{"compound": "Si4GeC3", "space_group": "P-43m", "system": "neutral Ge vacancy, 32-atom cell, from the pure elements", "method": "r2SCAN", "remark": "doubtful", "energy of formation [eV]": 1.5}
{"compound": "elemental selenium", "space_group": "P3121", "system": "neutral fluorine in an interstitial position, supercell of 27 atoms", "method": "PBE+D3(BJ)", "largest atomic shift in the host crystal [Å]": 0.396}
{"compound": "MnCoB4", "space_group": "Pmm2", "system": "(110) surface, 4.7 Å film", "method": "LDA", "remark": "doubtful: it includes the strain energy of another functional's geometry", "surface energy γ [J/m²]": 3.1}
{"compound": "sodium aurate (100)", "space_group": "C2/m", "system": "film thickness 11.9 Å", "method": "PBE", "E_vac − E_VBM [eV]": 5.5}
{"compound": "ordered Ta0.5Nb2.5N5", "space_group": "Cm", "method": "PBEsol", "effective mass of electrons [m₀]": 0.37}
{"compound": "Si3GeSn2", "space_group": "P3m1", "method": "SevenNet-l3i5 (machine-learned potential)", "V/N [Å³ per atom]": 25}
{"compound": "ZrSn2S6", "space_group": "C2/m", "system": "2D form, 2 layers thick", "method": "LDA", "cleavage energy Ecl [J/m²]": 0.2}
{"compound": "Sc5InN6", "space_group": "P2/m", "system": "neutral nitrogen vacancy defect (site 1 of 4), 24 atoms per supercell, pure elements as reference", "method": "PBEsol", "energy of formation [eV]": 2.4}
{"compound": "silver diphosphide", "space_group": "P21/c", "method": "MACE-MPA-0+D3(BJ) (machine-learned potential)", "formation energy per atom [eV atom⁻¹]": 0.0, "expt.": "formation enthalpy = -10.7 kcal/mol (298 K)"}
{"compound": "SnGeSi", "space_group": "P3m1", "system": "As substituting for Ge (next to 1 Ge and 3 Sn), 1 in 8", "method": "r2SCAN", "cell parameter a [Å]": 4.177, "c lattice constant [Å]": 10.27, "doped-site bond distance d_avg, averaged over the 4 nearest neighbours [Å]": 2.626, "change in average atomic volume [%]": 0.418}
{"compound": "Sc2GaAlO6", "space_group": "R3", "system": "Pb substituting for Al, 1 in 4", "method": "mBJ", "calculated largest Eg near the Fermi energy [eV]": 2.466, "calculated E_LUMO − E_HOMO [eV]": 0.775}
{"compound": "ordered IrGe0.25Si0.75", "space_group": "Pmc21", "system": "arsenic at the silicon position (site 2 of 3), 16.7% As-doped", "method": "TPSS", "DOS within ~0.4 eV of EF [states/eV per atom]": 0.391}